{"formula": "reaction TiCpCl3(g) + 4 Al(CH3)3(g) + 13/2 H2(g) → Al3Ti(s) + AlCl3(g) + CpH(g) + 12 CH4(g)", "xc": "RPBE//rev-vdW-DF2", "remark": "this method missed its lab check, putting depositions too far uphill", "electronic reaction energy [eV]": -8.47, "reaction free energy with each gas at 1 bar (200 °C) [eV]": -7.83, "reaction free energy with each gas at 1 bar (300 °C) [eV]": -7.90, "reaction free energy with each gas at 1 bar (400 °C) [eV]": -7.94}
{"formula": "amorphous Si3N4 with 4.3 NH2 and 4.3 NH per nm²", "case": "reaction N-H* + MoCp2H2 → N-MoH(C5H5)2* + H2 (MoCp2H2 = bis(cyclopentadienyl)dihydridomolybdenum), 1.16 nm² cell", "xc": "r2SCAN+rVV10", "remark": "not checked against measurements; its edge-sharing tetrahedra may be unusually reactive; one patch of a glass that a learned potential made; the slab has a lower form", "reaction energy (from the separated reactants to the adsorbed products) [eV]": 0.03, "reaction energy (from the separated reactants to the separated products) [eV]": 0.14, "reaction energy (from the separated reactants to the separated products, with the surface annealed) [eV]": -0.03, "desorption energy of the gaseous product [eV]": 0.11}